Simulation summary

When an O vacancy in the interfacial region of orthorhombic HfO$_{2}$(100) on amorphous SiO$_{2}$ (0.3 Å into orthorhombic HfO$_{2}$ from interface 1, site bonded to 2 Hf + 1 Si) is calculated with HISS (remark: one site in one model; shallow levels aren't counted), the stable charge state with the Fermi level at the VBM of orthorhombic HfO$_{2}$ is 2 e and the most stable charge state for E$_{F}$ at the conduction band minimum of orthorhombic HfO$_{2}$ is -2 e.